At the HSE06 level, γ-lead tetragermanate shows a calculated band gap of 5.30 eV.
According to GW (G0W0@HSE06), triclinic KB₃S₅ (space group #1) ([010] axis strained by +2.4%, remaining dimensions unchanged) has a calculated band gap of 4.76 eV.
At the r2SCAN+D3(BJ) level, monoclinic GaBr₂I (space group #12) (2 GPa) shows a calculated band gap of 3.14 eV.
According to r²SCAN, YGaCO (space group R-3m) (-4.5% uniaxial strain along [1-100], other dimensions held) has a calculated band gap of 0.80 eV.